Computed values

formula, symmetry, case, method, remark, result
rhombohedral IGZO, R3m, "boron at the zinc position, ordered approximant, +1 charged defect, excl. free-carrier scattering, directional avg.", r2SCAN + T-matrix and Boltzmann transport, "this method missed its lab check on dopants that give free carriers; the defect's scattering is probably a little low; the real, disordered material conducts heat much less well", lattice thermal conductivity at 300 K (1e17 defects/cm³) 24.8 W/(m K); lattice thermal conductivity at 300 K (1e18 defects/cm³) 24.7 W/(m K); lattice thermal conductivity at 300 K (1e19 defects/cm³) 23.9 W/(m K); lattice thermal conductivity at 300 K (1e20 defects/cm³) 19.8 W/(m K); lattice thermal conductivity at 300 K (1e21 defects/cm³) 11.9 W/(m K)
4H-carborundum, P6₃mc, "cadmium at the silicon position, polytype 4H, site Si_h, q = -2, N_def = 1E20 cm^-3, carrier scattering excluded", r2SCAN + T-matrix and Boltzmann transport, this method missed its lab check on dopants that give free carriers; the defect's scattering is probably a little low, lattice thermal conductivity at 300 K (perpendicular to c) 169 W/(m K); lattice thermal conductivity at 300 K (along c) 147 W/(m K)
beta-trisilicon tetranitride, -, "V_N, +1 charged defects on the threefold-axis N site (2c), phonon scattering by free carriers not included, mean over crystal directions", r2SCAN + T-matrix and Boltzmann transport, this method missed its lab check on dopants that give free carriers; the defect's scattering is probably a little low; this method makes the pure crystal's conductivity far too high; a lower structure may have been missed; this charge state may not be the stable one, lattice thermal conductivity at 300 K (1e17 defects/cm³) 204 W/(m K); lattice thermal conductivity at 300 K (1e18 defects/cm³) 201 W/(m K); lattice thermal conductivity at 300 K (1e19 defects/cm³) 176 W/(m K); lattice thermal conductivity at 300 K (1e20 defects/cm³) 105 W/(m K); lattice thermal conductivity at 300 K (1e21 defects/cm³) 43.0 W/(m K)
α-Al2O3, R-3c, "W on Al's site, charge +3, no free-carrier scattering, 1e20 defects/cm³", HSE06 (partly with r2SCAN force constants) + T-matrix and Boltzmann transport, the same calculation in r2SCAN missed its lab check on dopants that give free carriers; the defect's scattering is probably a little low, lattice thermal conductivity at 300 K (perpendicular to c) 22.3 W/(m K); lattice thermal conductivity at 300 K (along c) 23.2 W/(m K)
zincblende GeSi, -, "rhenium at the silicon position, ordered approximant, net defect charge -1 e, 1×10²⁶ defects/m³, e-ph scattering omitted", r2SCAN + T-matrix and Boltzmann transport, "this method missed its lab check on dopants that give free carriers; the real, disordered material conducts heat much less well", lattice thermal conductivity at 300 K (free paths limited by boundaries to 20 nm) 7.64 W/(m K); lattice thermal conductivity at 300 K (free paths limited by boundaries to 100 nm) 14.9 W/(m K); lattice thermal conductivity at 300 K (free paths limited by boundaries to 1000 nm) 23.8 W/(m K)
diamond (carbon), -, "substitutional aluminum, q = -1, without phonon-carrier scattering", PBEsol (partly with r2SCAN force constants) + T-matrix and Boltzmann transport, the same calculation in r2SCAN missed its lab check on dopants that give free carriers, lattice thermal conductivity at 300 K (1e17 defects/cm³) 2300 W/(m K); lattice thermal conductivity at 300 K (1e18 defects/cm³) 2180 W/(m K); lattice thermal conductivity at 300 K (1e19 defects/cm³) 1620 W/(m K); lattice thermal conductivity at 300 K (1e20 defects/cm³) 781 W/(m K); lattice thermal conductivity at 300 K (1e21 defects/cm³) 305 W/(m K)
wurtzite ZnO, P63mc, "Ti on Zn's site, charge +2, no free-carrier scattering, 1e20 defects/cm³, averaged over directions", r2SCAN + T-matrix and Boltzmann transport, this method missed its lab check on dopants that give free carriers; the defect's scattering is probably a little low, lattice thermal conductivity at 300 K (free paths limited by boundaries to 20 nm) 9.33 W/(m K); lattice thermal conductivity at 300 K (free paths limited by boundaries to 100 nm) 17.3 W/(m K); lattice thermal conductivity at 300 K (free paths limited by boundaries to 1000 nm) 27.5 W/(m K)
B1 magnesium monoxide, -, "tin at the magnesium position, electrically neutral", HSE06 (partly with r2SCAN force constants) + T-matrix and Boltzmann transport, the same calculation in r2SCAN missed its lab check, lattice thermal conductivity at 300 K (1e17 defects/cm³) 54.8 W/(m K); lattice thermal conductivity at 300 K (1e18 defects/cm³) 54.4 W/(m K); lattice thermal conductivity at 300 K (1e19 defects/cm³) 51.1 W/(m K); lattice thermal conductivity at 300 K (1e20 defects/cm³) 36.3 W/(m K); lattice thermal conductivity at 300 K (1e21 defects/cm³) 14.6 W/(m K)
zincblende indium monoarsenide, F4̄3m, "tantalum at the indium position, net charge +2 per defect, number density 1 x 10^20/cm^3, scattering by free charge carriers excluded", r2SCAN + T-matrix and Boltzmann transport, this method missed its lab check on dopants that give free carriers; the defect's scattering is probably a little low; the change in the bonds probably reaches beyond the atoms calculated; the host's gap nearly or wholly closes in this functional, lattice thermal conductivity at 300 K (free paths limited by boundaries to 20 nm) 2.53 W/(m K); lattice thermal conductivity at 300 K (free paths limited by boundaries to 100 nm) 4.89 W/(m K); lattice thermal conductivity at 300 K (free paths limited by boundaries to 1000 nm) 8.94 W/(m K)
bixbyite diindium trioxide, Ia3̄, "magnesium at the indium position, In site with C2 symmetry, charge state -1, free-carrier scattering neglected, defect concentration 1 × 10²⁰ cm⁻³", HSE06 (partly with r2SCAN force constants) + T-matrix and Boltzmann transport, the same calculation in r2SCAN missed its lab check on dopants that give free carriers; the defect's scattering is probably a little low, lattice thermal conductivity at 300 K (with only the defect's force-constant change) 12.3 W/(m K)
monoclinic HfO2, P21/c, "In on Hf's site, charge -1, no free-carrier scattering, 1e20 defects/cm³, axes a < b < c", r2SCAN + T-matrix and Boltzmann transport, this method missed its lab check on dopants that give free carriers; the defect's scattering is probably a little low; the host's anharmonic force constants fit less well than usual, lattice thermal conductivity at 300 K (along a) 12.6 W/(m K); lattice thermal conductivity at 300 K (along b) 13.9 W/(m K); lattice thermal conductivity at 300 K (perpendicular to a and b) 10.7 W/(m K)
zinc-blende BP, F-43m, "La on B's site, neutral, La relaxed off the site", r2SCAN + T-matrix and Boltzmann transport, "this method missed its lab check; rough, as it's largely extrapolated to long waves; rough, as an atom is too loosely held to be harmonic", lattice thermal conductivity at 300 K (1e21 defects/cm³) 17.3 W/(m K)
zinc-blende AlP, F-43m, "Si on P's site, charge -1, no free-carrier scattering", PBEsol (partly with r2SCAN force constants) + T-matrix and Boltzmann transport, the same calculation in r2SCAN missed its lab check on dopants that give free carriers; the defect's scattering is probably a little low; the change in the bonds probably reaches beyond the atoms calculated, lattice thermal conductivity at 300 K (1e17 defects/cm³) 82.6 W/(m K); lattice thermal conductivity at 300 K (1e18 defects/cm³) 82.5 W/(m K); lattice thermal conductivity at 300 K (1e19 defects/cm³) 81.3 W/(m K); lattice thermal conductivity at 300 K (1e20 defects/cm³) 72.2 W/(m K); lattice thermal conductivity at 300 K (1e21 defects/cm³) 45.3 W/(m K)
zincblende gallium monoarsenide, F4̄3m, "antimony at the gallium position, electrically neutral", r2SCAN + T-matrix and Boltzmann transport, "this method missed its lab check; rough, as its electronic state depends on the k-points", lattice thermal conductivity at 300 K (1e17 defects/cm³) 42.2 W/(m K); lattice thermal conductivity at 300 K (1e18 defects/cm³) 39.5 W/(m K); lattice thermal conductivity at 300 K (1e19 defects/cm³) 30.0 W/(m K); lattice thermal conductivity at 300 K (1e20 defects/cm³) 15.7 W/(m K); lattice thermal conductivity at 300 K (1e21 defects/cm³) 4.97 W/(m K)
cubic boron monoarsenide, -, "aluminum at the boron position, neutral charge state, defect density 1×10²⁰ cm⁻³", PBEsol (partly with r2SCAN force constants) + T-matrix and Boltzmann transport, the same calculation in r2SCAN missed its lab check, lattice thermal conductivity at 300 K (with only the defect's mass change) 816 W/(m K); lattice thermal conductivity at 300 K (with only the defect's force-constant change) 194 W/(m K)
monoclinic zirconium(IV) oxide, -, "hydrogen interstitial, charge state +1, free-carrier scattering neglected, defect concentration 1 × 10²⁰ cm⁻³, directionally averaged", PBEsol (partly with r2SCAN force constants) + T-matrix and Boltzmann transport, the same calculation in r2SCAN missed its lab check on dopants that give free carriers; the defect's scattering is probably a little low; the host's anharmonic force constants fit less well than usual, lattice thermal conductivity at 300 K (free paths limited by boundaries to 20 nm) 4.97 W/(m K); lattice thermal conductivity at 300 K (free paths limited by boundaries to 100 nm) 7.31 W/(m K); lattice thermal conductivity at 300 K (free paths limited by boundaries to 1000 nm) 9.55 W/(m K)
wurtzite AlN, P63mc, "O on N's site, charge -1, O relaxed off the site, no free-carrier scattering, 1e20 defects/cm³, averaged over directions", PBEsol (partly with r2SCAN force constants) + T-matrix and Boltzmann transport, the same calculation in r2SCAN missed its lab check on dopants that give free carriers; the defect's scattering is probably a little low, lattice thermal conductivity at 300 K (with only the defect's force-constant change) 113 W/(m K)
diamond-cubic Ge, Fd-3m, "interstitial As, charge -1, no free-carrier scattering, 1e20 defects/cm³", HSE06 (partly with r2SCAN force constants) + T-matrix and Boltzmann transport, "the same calculation in r2SCAN missed its lab check on dopants that give free carriers; from a small supercell, whose images affect the defect strongly", lattice thermal conductivity at 300 K (free paths limited by boundaries to 20 nm) 6.05 W/(m K); lattice thermal conductivity at 300 K (free paths limited by boundaries to 100 nm) 10.5 W/(m K); lattice thermal conductivity at 300 K (free paths limited by boundaries to 1000 nm) 16.3 W/(m K)
cubic boron nitride, -, "ruthenium at the boron position, q = +1, without phonon-carrier scattering", HSE06 (partly with r2SCAN force constants) + T-matrix and Boltzmann transport, "the same calculation in r2SCAN missed its lab check on dopants that give free carriers; the defect's scattering is probably a little low; from a small supercell, whose images affect the defect strongly", lattice thermal conductivity at 300 K (1e17 defects/cm³) 898 W/(m K); lattice thermal conductivity at 300 K (1e18 defects/cm³) 861 W/(m K); lattice thermal conductivity at 300 K (1e19 defects/cm³) 722 W/(m K); lattice thermal conductivity at 300 K (1e20 defects/cm³) 364 W/(m K); lattice thermal conductivity at 300 K (1e21 defects/cm³) 95.2 W/(m K)
diamond cubic elemental silicon, Fd3̄m, "substitutional fluorine, off-centre F configuration, q = +1, n_def = 1 × 10^20 cm^-3, phonon–electron scattering omitted", PBEsol (partly with r2SCAN force constants) + T-matrix and Boltzmann transport, "the same calculation in r2SCAN missed its lab check on dopants that give free carriers; from a small supercell, whose images affect the defect strongly; rough, as an atom is too loosely held to be harmonic", lattice thermal conductivity at 300 K (free paths limited by boundaries to 20 nm) 10.4 W/(m K); lattice thermal conductivity at 300 K (free paths limited by boundaries to 100 nm) 16.3 W/(m K); lattice thermal conductivity at 300 K (free paths limited by boundaries to 1000 nm) 20.6 W/(m K)
β-Ga2O3, C2/m, "C on Ga's site, tetrahedral Ga site, charge +1, C relaxed off the site, no free-carrier scattering, 1e20 defects/cm³, averaged over directions", r2SCAN + T-matrix and Boltzmann transport, this method missed its lab check on dopants that give free carriers; the defect's scattering is probably a little low, lattice thermal conductivity at 300 K (with only the defect's force-constant change) 15.0 W/(m K)
rutile tin(IV) oxide, P4₂/mnm, "tungsten at the tin position, charge state +2, free-carrier scattering neglected, defect concentration 1 × 10²⁰ cm⁻³, directionally averaged", r2SCAN + T-matrix and Boltzmann transport, this method missed its lab check on dopants that give free carriers; the defect's scattering is probably a little low; the change in the bonds probably reaches beyond the atoms calculated, lattice thermal conductivity at 300 K (with only the defect's force-constant change) 35.5 W/(m K)
cubic aluminium antimonide, F4̄3m, "phosphorus at the aluminum position, neutral charge state, defect density 1×10²⁰ cm⁻³", HSE06 (partly with r2SCAN force constants) + T-matrix and Boltzmann transport, "the same calculation in r2SCAN missed its lab check; from a small supercell, whose images affect the defect strongly", lattice thermal conductivity at 300 K (free paths limited by boundaries to 20 nm) 4.37 W/(m K); lattice thermal conductivity at 300 K (free paths limited by boundaries to 100 nm) 8.26 W/(m K); lattice thermal conductivity at 300 K (free paths limited by boundaries to 1000 nm) 12.8 W/(m K)